1. Cs2 S3 Se1 Sr1 Zn2 (space group Cm, monoclinic): GW (G0W0 from r²SCAN) calculated band gap 3.87 eV
2. Bi4 La4 Ni1 Pt3 (space group P-43m, cubic): r²SCAN formation energy -1.06 eV/atom